| Crystal | Case | Method | Mean NN distance [Å] | Thickness d from the bottommost to the topmost atom [Å] | Smallest first-neighbour distance of selenium [Å] | Largest Se–ligand distance in the first coordination shell [Å] |
|---|---|---|---|---|---|---|
| PtS$_2$Se$_2$Sn | 2D sheet, ε$_{yy}$ = +2%, other strain components zero, y in-plane and ⊥ shortest lattice vector | DFT-r2SCAN | 2.485 | 2.862 | 2.505 | 2.707 |